{"compound": "a-InGaZnO₄", "system": "Ga atom (bonded to 5 O; 3.90 Å from the defect) at an O vacancy (charge 0; the missing O was bonded to 2 In, 1 Ga and 1 Zn; nearest metals Ga at 1.4 Å, In at 2.0 Å, Zn at 2.5 Å, In at 2.7 Å and Zn at 3.2 Å)", "method": "HSE06 on r2SCAN geometries", "remark": "such values missed their lab check; a learned potential made the glass; the sign means little, as η is near 1", "nuclear quadrupole coupling constant C_Q of ⁷¹Ga [MHz]": -8.0}